tetragonal Sn3In5Au4 [I-42m]
functional: PET-OMAD-S (machine-learned potential)
modulus of rigidity (Hill average): 9.62 GPa
VRH-averaged elastic modulus E: 27.54 GPa
elastic stiffness coefficient c11: 82.48 GPa
elastic stiffness coefficient c12: 60.25 GPa
elastic stiffness coefficient c13: 60.25 GPa
elastic stiffness coefficient c33: 82.74 GPa

tetragonal BiZrY [I4/mmm]
functional: r2SCAN
formation energy: -0.7 eV/atom